With PET-MAD-S 1.6+D3(BJ) (machine-learned potential), we obtain for a sheet of Bi2BrI3Cl2 an E_mix (reference: Bi2BrI5 and Bi2BrCl5 sheets of the same type) of 4.424 meV per atom.